DFT results

With rSCAN, we obtain for Pt₂Hf₃ (space group P3̄m1) a volume per atom of 20.9 Å³ per atom.